{"formula": "Sc3Cu3SiGe2", "sg": "P31m, no. 157", "xc": "mBEEF", "density of states within about 0.4 eV of the Fermi energy [states/eV per atom]": 0.208}
{"formula": "HfZr2TaN4", "sg": "P3m1, no. 156", "xc": "HSE", "density of states within about 0.4 eV of the Fermi energy [states/eV per atom]": 0.282}
{"formula": "Sr10Si10O", "sg": "C2/m", "xc": "rMS-RPBEl", "density of states within about 0.4 eV of the Fermi energy [states/eV per atom]": 0.282}
{"formula": "Co2AgCu4", "sg": "R3m, no. 160", "case": "Au replacing Co (site 1 of 2), doped with 12.5% gold", "xc": "LDA", "density of states within about 0.4 eV of the Fermi energy [states/eV per atom]": 0.742, "spin polarization P close to the Fermi level [%]": -51.23, "total magnetic moment per cell [μ_B]": 10.31, "max. atomic spin moment m_s [μ_B]": 1.491}